First-principles data

francium gold chloride (Fr4AuCl3) in Cmmm, No. 65, neutral Cl monovacancy (site 2 of 2), periodic cell with 32 atoms
functional: r2SCAN meta-GGA
net spin moment of the cell: 1 μB
largest spin moment on one atom: 0.020 μB

InGaSe2 in Pmma, sheet, 1 layer
functional: DFT-LDA
electron affinity: 4.31 eV

Hf2VS3Se3 in P1
functional: HSE06+D3(BJ)
density of states within about 0.4 eV of the Fermi level: 0.076 states/eV per atom
spin polarisation near the Fermi level: 78.52 %
largest spin moment on one atom: 1.165 μB

TaW2Ga4 in C2/m
functional: r2SCAN meta-GGA
density of states within about 0.4 eV of the Fermi level: 0.435 states/eV per atom

BiSb3Te3 in C2/m, Cl substituting for Te (next to 3 Bi and 3 Sb), 1 in 18
functional: r2SCAN+rVV10+SOC
remark: doubtful: it includes the strain energy of another functional's geometry
substitution energy: -0.75 eV

Ti-W-Ru-Co compound TiWRu3Co3 in P-4m2, No. 115, Mg replacing Ti, sublattice concentration 1/4
functional: r2SCAN meta-GGA
density of states within about 0.4 eV of the Fermi level: 1.084 states/eV per atom

lanthanum gold gallium silicide (La2Au4Ga3Si) in C222, No. 21, In replacing Au (site 1 of 3), sublattice concentration 1/12
functional: DFT (PBEsol)
remark: doubtful: it relaxed to a cell whose proportions differ from the given one's by over 8%
density of states within about 0.4 eV of the Fermi level: 0.460 states/eV per atom

strontium zinc silicide (SrZnSi) in P63/mmc, No. 194, (11-20) face, 8.5 Å thick
functional: DFT-LDA
remark: doubtful: it includes the strain energy of another functional's geometry
surface energy: 1.16 J/m2

Sr-Cu-Sn compound SrCuSn2 in Cmcm, No. 63, (001) face, 4.5 Å thick
functional: HSEsol
calculated band gap: 0.00 eV

Nb-Rh compound Nb8Rh in I4/mmm, No. 139, (110) face, 13.7 Å thick
functional: r2SCAN+rVV10
surface energy: 2.81 J/m2

rubidium sodium oxide (RbNaO) in P4/nmm, No. 129, (100) face, 8.1 Å thick
functional: HSE06 hybrid DFT
calculated band gap: 1.59 eV

U-Ni-Al compound U2Ni3Al in P63/mmc, No. 194, (10-10) face, 4.5 Å thick
functional: r2SCAN meta-GGA
remark: doubtful
surface energy: 1.74 J/m2

palladium boride (Pd2B) in Pnnm, No. 58, Mg replacing Pd, sublattice concentration 1/16
functional: r2SCAN meta-GGA
density of states within about 0.4 eV of the Fermi level: 0.239 states/eV per atom

lead niobium oxide (PbNbO3) in Pm-3m, No. 221, neutral O monovacancy, periodic cell with 40 atoms
functional: r2SCAN meta-GGA
mean outward shift of the defect site's first shell of neighbours: -0.070 Å
largest shift of a host atom: 0.331 Å

tantalum(V) oxide in Cmmm, No. 65, Sn replacing Ta, with 25% tin
functional: r2SCAN meta-GGA
lattice constant a: 3.872 Å
lattice constant b: 13.12 Å
lattice constant c: 3.885 Å
mean distance from the doped site to its 6 nearest neighbours: 2.047 Å
change in volume per atom: 2.264 %

zirconium chromium selenide (Zr3CrSe6) in R-3, No. 148
functional: DFT (PBEsol)
density of states within about 0.4 eV of the Fermi level: 0.444 states/eV per atom
spin polarisation near the Fermi level: 5.49 %
largest spin moment on one atom: 2.622 μB

Zn3Ga2Si3N8 in Cmm2, neutral Zn-on-Ga antisite (next to 2 N), 32-atom cell
functional: r2SCAN meta-GGA
mean outward shift of the defect site's first shell of neighbours: 0.047 Å
largest shift of a host atom: 0.063 Å

calcium lanthanum telluride (CaLa4Te5) in I4/mmm, No. 139
functional: PET-MAD-S 1.6 (machine-learned potential)
energy of formation: -1.85 eV/atom

gamma-H4IN
functional: r2SCAN0
calculated band gap: 5.80 eV

bismuth sulfide bromide in P21/m, No. 11, 2D slab, 5 layers thick
functional: HISS
electron affinity: 4.83 eV

Cu-Ir-Ru-Ni compound CuIrRu8Ni6 in C2/m, No. 12
functional: r2SCAN meta-GGA
density: 11.78 g/cm³
mean distance to the nearest neighbour: 2.571 Å
lattice constant a: 9.019 Å
lattice constant b: 5.225 Å
lattice constant c: 9.031 Å
β of the conventional cell: 110.2 °

Ba-Mg-Sn compound BaMg6Sn2 in P4/mmm, No. 123, Ag replacing Mg (14-fold site), sublattice concentration 1/24
functional: SevenNet-l3i5 (machine-learned potential)
substitution energy: -0.20 eV

barium molybdenum fluoride (BaMoF6), (11-20)-oriented film, approximately 11 Å thick, indexed in the ordered unit cell, with Cl on the outermost F sites
functional: HSE06 hybrid DFT
calculated band gap: 0.60 eV

beta-mercuric sulfide, P replacing S, sublattice concentration 1/16
functional: DFT (PBEsol)
calculated gap between filled and empty levels: 0.000 eV

zirconium nitride (Zr3N) in R-3c, No. 167, (10-10) face, 8.1 Å thick
functional: DFT (PBEsol)
work function: 3.13 eV

magnesium cadmium zinc sulfide (MgCd2Zn3S6) in P31m, No. 157
functional: DFT (PBEsol)
density: 4.096 g/cm³
mean distance to the nearest neighbour: 2.366 Å
lattice constant a: 6.784 Å
lattice constant c: 6.486 Å
mean distance from Mg to its 4 nearest neighbours: 2.409 Å
mean distance from Cd to its 4 nearest neighbours: 2.495 Å

potassium carbodiimide in C2/m, No. 12, (100) face, 10.9 Å thick
functional: r2SCAN meta-GGA
electron affinity: 0.83 eV

SSb4Sc5 in I4/mmm, No. 139, (100) face, 4.0 Å thick
functional: HSE06 hybrid DFT
work function: 3.77 eV

iron(III) vanadate in I-4m2, No. 119, F replacing O, sublattice concentration 1/16
functional: DFT (PBEsol)
lattice constant a: 5.804 Å
lattice constant c: 8.164 Å
mean distance from the doped site to its 2 nearest neighbours: 1.923 Å
change in volume per atom: 1.349 %

As4In8P3Sb in R3m, No. 160, neutral Cu interstitial, 48-atom cell, μi = μi(pure element)
functional: r2SCAN+rVV10
remark: doubtful: it includes the strain energy of another functional's geometry
defect formation energy: 1.69 eV

strontium palladium tin arsenide (Sr2Pd4Sn3As) in P-4m2, No. 115, neutral Sr self-interstitial, periodic cell with 30 atoms
functional: HSE03
density of states within about 0.4 eV of the Fermi level: 0.419 states/eV per atom

Se2Te in R-3m, No. 166, 2D slab, 5 layers thick
functional: DFT-LDA
remark: doubtful: the gap is so narrow that the bands may be crossed or inverted
calculated smallest direct gap: 0.420 eV